Formula & Symmetry & System & Method & Remark & Result \\
\hline
orthorhombic LaVAl2 & Cmcm & - & r2SCAN meta-GGA & - & formation energy -0.24 eV per atom \\
tetragonal Ni2Pd4Te & P4/mmm & - & DFT (PBEsol) & - & bulk modulus 160 GPa \\
alpha-CrF4 & - & - & r²SCAN+U+rVV10 & - & largest atomic moment 1.55 μB; magnetisation 0.00 T; lead of parallel spins over the best other order -13 meV per magnetic atom \\
monoclinic ErZrSbO5 & P21/c & - & r²SCAN+rVV10 & - & formation energy -3.16 eV per atom \\
orthorhombic BaAl2Ge & Pnma & - & r2SCAN meta-GGA & - & density 4.41 g/cm³; energy above competing phases -5 meV/atom; cohesive energy 3.74 eV/atom; states at Fermi level 0.10 per eV per atom \\
orthorhombic FeMoF6 & Imma & - & r²SCAN+U & the magnetic order is undecided & largest atomic moment 4.09 μB; magnetisation 0.15 T; lead of parallel spins over the best other order -55.6 meV per magnetic atom \\
tetragonal YCoSi & P4/nmm & - & r2SCAN meta-GGA & - & volume 17.5 Å³ per atom \\
Be2CoAl3O8 & P21/c & no spin & r²SCAN+U & - & formation energy -2.93 eV per atom \\